r2SCAN+rVV10 gives C14H15BrN2O (space group P-1) a mean atoms-in-molecules (AIM) basin volume for C of 9.4 Å3, a mean atoms-in-molecules (AIM) basin volume for H of 6.5 Å3, a mean atoms-in-molecules (AIM) basin volume for O of 18.4 Å3, a mean atoms-in-molecules (AIM) basin volume for N of 11.2 Å3 and a mean atoms-in-molecules (AIM) basin volume for Br of 33.5 Å3. r²SCAN predicts that orthorhombic CaMg4Pd intermetallic (space group Pmma, #51) has a mean atoms-in-molecules (AIM) basin volume for Ca of 17.4 Å3, a mean atoms-in-molecules (AIM) basin volume for Mg of 17.1 Å3 and a mean atoms-in-molecules (AIM) basin volume for Pd of 55.1 Å3. r²SCAN predicts that tetragonal CrPd3 intermetallic (space group I4/mmm, #139) has a mean atoms-in-molecules (AIM) basin volume for Cr of 10.7 Å3 and a mean atoms-in-molecules (AIM) basin volume for Pd of 16.1 Å3. r²SCAN gives hexagonal SrAuGe (strontium gold germanide) (space group P6_3/mmc, #194) a mean atoms-in-molecules (AIM) basin volume for Sr of 19.6 Å3, a mean atoms-in-molecules (AIM) basin volume for Au of 30.6 Å3 and a mean atoms-in-molecules (AIM) basin volume for Ge of 26.2 Å3. r²SCAN gives orthorhombic Ta5Ga intermetallic (space group Cmmm, #65) a mean atoms-in-molecules (AIM) basin volume for Ta of 17.5 Å3 and a mean atoms-in-molecules (AIM) basin volume for Ga of 17.2 Å3. r²SCAN predicts that NbFePd14 (space group P4/mmm) has a mean atoms-in-molecules (AIM) basin volume for Nb of 12.2 Å3, a mean atoms-in-molecules (AIM) basin volume for Fe of 10.7 Å3 and a mean atoms-in-molecules (AIM) basin volume for Pd of 15.4 Å3. r2SCAN+rVV10 gives orthorhombic La2Se5 (lanthanum selenide) (space group Cmcm, #63) a mean atoms-in-molecules (AIM) basin volume for La of 20.3 Å3 and a mean atoms-in-molecules (AIM) basin volume for Se of 27.6 Å3. r²SCAN predicts that hexagonal Gd1 H1 Te1 (space group P-6m2, #187) has a mean atoms-in-molecules (AIM) basin volume for Gd of 17.1 Å3, a mean atoms-in-molecules (AIM) basin volume for H of 8.5 Å3 and a mean atoms-in-molecules (AIM) basin volume for Te of 34.9 Å3. r²SCAN predicts that tetragonal ScRhGe (scandium rhodium germanide) (space group P4/nmm, #129) has a mean atoms-in-molecules (AIM) basin volume for Sc of 11.8 Å3, a mean atoms-in-molecules (AIM) basin volume for Rh of 17.6 Å3 and a mean atoms-in-molecules (AIM) basin volume for Ge of 22.7 Å3. r²SCAN gives monoclinic CaN2 (calcium nitride) (space group C2/c, #15) a mean atoms-in-molecules (AIM) basin volume for Ca of 11.9 Å3 and a mean atoms-in-molecules (AIM) basin volume for N of 13.4 Å3. r2SCAN+rVV10 gives cubic Sn4BiSb3 (tin bismuth antimonide) (space group Pm-3m, #221) a mean atoms-in-molecules (AIM) basin volume for Sn of 26.2 Å3, a mean atoms-in-molecules (AIM) basin volume for Bi of 31.8 Å3 and a mean atoms-in-molecules (AIM) basin volume for Sb of 32.1 Å3. r²SCAN predicts that cubic Ra2AmNbO6 (radium americium niobium oxide) (space group Fm-3m, #225) has a mean atoms-in-molecules (AIM) basin volume for Ra of 26.2 Å3, a mean atoms-in-molecules (AIM) basin volume for Am of 16.8 Å3, a mean atoms-in-molecules (AIM) basin volume for Nb of 8.9 Å3 and a mean atoms-in-molecules (AIM) basin volume for O of 14.0 Å3. r²SCAN gives MgScSe2 (space group R-3m) a mean atoms-in-molecules (AIM) basin volume for Mg of 6.0 Å3, a mean atoms-in-molecules (AIM) basin volume for Sc of 11.9 Å3 and a mean atoms-in-molecules (AIM) basin volume for Se of 32.0 Å3. r²SCAN gives tetragonal Ti3Mn2Pd intermetallic (space group P4/mmm, #123) a mean atoms-in-molecules (AIM) basin volume for Ti of 10.0 Å3, a mean atoms-in-molecules (AIM) basin volume for Mn of 16.4 Å3 and a mean atoms-in-molecules (AIM) basin volume for Pd of 20.1 Å3. r2SCAN+rVV10 predicts that C9H9BN6O3 (space group P63/m) has a mean atoms-in-molecules (AIM) basin volume for C of 9.3 Å3, a mean atoms-in-molecules (AIM) basin volume for H of 5.0 Å3, a mean atoms-in-molecules (AIM) basin volume for B of 1.5 Å3, a mean atoms-in-molecules (AIM) basin volume for O of 17.2 Å3 and a mean atoms-in-molecules (AIM) basin volume for N of 13.0 Å3. r2SCAN+rVV10 predicts that triclinic C16H13NO3S (space group P-1, #2) has a mean atoms-in-molecules (AIM) basin volume for C of 10.4 Å3, a mean atoms-in-molecules (AIM) basin volume for H of 6.2 Å3, a mean atoms-in-molecules (AIM) basin volume for O of 17.3 Å3, a mean atoms-in-molecules (AIM) basin volume for N of 15.7 Å3 and a mean atoms-in-molecules (AIM) basin volume for S of 5.8 Å3. r²SCAN predicts that tetragonal Ba2AuZn4Al3 intermetallic (space group P-4m2, #115) has a mean atoms-in-molecules (AIM) basin volume for Ba of 26.3 Å3, a mean atoms-in-molecules (AIM) basin volume for Au of 27.0 Å3, a mean atoms-in-molecules (AIM) basin volume for Zn of 22.2 Å3 and a mean atoms-in-molecules (AIM) basin volume for Al of 19.0 Å3. r2SCAN+rVV10 predicts that orthorhombic Ba2PdSe (barium palladium selenide) (space group Cmcm, #63) has a mean atoms-in-molecules (AIM) basin volume for Ba of 29.0 Å3, a mean atoms-in-molecules (AIM) basin volume for Pd of 34.7 Å3 and a mean atoms-in-molecules (AIM) basin volume for Se of 41.4 Å3. r²SCAN predicts that Ca2GaAl3 (space group R-3m) has a mean atoms-in-molecules (AIM) basin volume for Ca of 14.5 Å3, a mean atoms-in-molecules (AIM) basin volume for Ga of 27.7 Å3 and a mean atoms-in-molecules (AIM) basin volume for Al of 22.8 Å3. r²SCAN gives rhombohedral Pd3PtAl4 intermetallic (space group R3, #146) a mean atoms-in-molecules (AIM) basin volume for Pd of 21.6 Å3, a mean atoms-in-molecules (AIM) basin volume for Pt of 26.2 Å3 and a mean atoms-in-molecules (AIM) basin volume for Al of 6.1 Å3. r²SCAN predicts that MoGe (space group P213) has a mean atoms-in-molecules (AIM) basin volume for Mo of 15.2 Å3 and a mean atoms-in-molecules (AIM) basin volume for Ge of 15.5 Å3. r2SCAN+rVV10 gives orthorhombic ordered HgTe0.25S0.75 (space group Pmn2_1, #31) a mean atoms-in-molecules (AIM) basin volume for Hg of 26.2 Å3, a mean atoms-in-molecules (AIM) basin volume for Te of 37.6 Å3 and a mean atoms-in-molecules (AIM) basin volume for S of 26.3 Å3. r²SCAN gives hexagonal Ti5Sn3N (titanium tin nitride) (space group P6_3/mcm, #193) a mean atoms-in-molecules (AIM) basin volume for Ti of 11.4 Å3, a mean atoms-in-molecules (AIM) basin volume for Sn of 27.2 Å3 and a mean atoms-in-molecules (AIM) basin volume for N of 11.8 Å3. r²SCAN predicts that cubic Mn3Co20B6 (manganese cobalt boride) (space group Fm-3m, #225) has a mean atoms-in-molecules (AIM) basin volume for Mn of 10.3 Å3, a mean atoms-in-molecules (AIM) basin volume for Co of 10.4 Å3 and a mean atoms-in-molecules (AIM) basin volume for B of 7.5 Å3.